DFT results

Formula & Symmetry & Theory & Remark & Maximum zone-center phonon frequency (no LO-TO splitting) [cm-1] \\
\hline
W3Mo3Pt2 & P-4m2 & HSE & without LO-TO splitting & 233 \\